Calculated properties

According to rev-vdW-DF2, the decomposition of AlH(CH3)2* to Al(CH3)2* + H* over Al/Ir-terminated IrAl(110) in the presence of preadsorbed atomic chlorine (7.8 atoms/nm²) (1.02 nm² cell) (remark: the saddle has no imaginary mode on a rigid slab; the layer rearranges into a higher form than its reference, and a lower one may exist; the saddle is mainly another motion than the bond's breaking) has an aluminum-hydrogen distance in the activated complex (bond being broken) of 1.89 Å, a net QTAIM charge on the adsorbate in the transition state of 0.45 e and a zero-point energy correction to the forward activation energy of 0.00 eV.
At the rev-vdW-DF2 level, the reaction AlH3(N(CH3)3)* → AlH2(N(CH3)3)* + H* on Al-terminated Al3Ti(110) precovered with 17.1 Al per nm² (1.4 nm² cell) (remark: the saddle has no imaginary mode on a rigid slab) shows an aluminum-hydrogen distance in the activated complex (bond being broken) of 2.98 Å, a net QTAIM charge on the adsorbate in the transition state of -1.17 e and a zero-point energy correction to the forward activation energy of -0.06 eV.
At the rev-vdW-DF2 level, AlH(N(CH3)2)* → Al(N(CH3)2)* + H* on Al-terminated NiAl(100) shows an aluminum-hydrogen distance in the activated complex (bond being broken) of 3.10 Å, a magnitude of the TS imaginary frequency with the slab atoms held fixed of 381 cm-1 and a zero-point energy correction to the forward activation energy of -0.06 eV.
At the rev-vdW-DF2 level, the reaction AlH(Me-amd)* → Al(Me-amd)* + H* on Al/Ru-terminated RuAl(110) (Me-amd: N,N'-dimethylacetamidinate) shows an aluminum-hydrogen distance in the activated complex (bond being broken) of 2.54 Å, a magnitude of the TS imaginary frequency with the slab atoms held fixed of 424 cm-1, a net QTAIM charge on the adsorbate in the transition state of 0.92 e and a zero-point energy correction to the forward activation energy of -0.05 eV.